r2SCAN meta-GGA run on Re2MoB6 in R-3m finished: calculated energy band gap = 0.00 eV
r2SCAN meta-GGA run on Al2PtRu in P4/mmm finished: incompressibility = 221 GPa